Q: What does r²SCAN molecular dynamics give for a PKA on the Si sublattice of disilicon dinitride oxide (sinoite structure (c < b < a), 3 N and 1 O neighbours, 200-atom cell, 0 K, knock-on about 3° from [-100], 15° from a bonded-neighbour direction, line of flight 0.2 Å from the Si atom 3.1 Å ahead, one 27.1 eV recoil event)?
A: The number of N lattice sites left unoccupied is 0.00, the number of O lattice sites left unoccupied is 1, the number of Si lattice sites left unoccupied is 0.00, the number of displaced atoms remaining (interstitial, off-site or antisite) is 1, the number of atoms that replaced another atom of the same element is 0.00 and the final PKA displacement is 0.5 Å.